Computed values

* V₆FeIr in Pm3̄: PET-OMat-S (machine-learned potential) longitudinal speed of sound in a polycrystal 6.386 km/s, transverse speed of sound in a polycrystal 3.415 km/s, elastic Debye temperature 481.1 K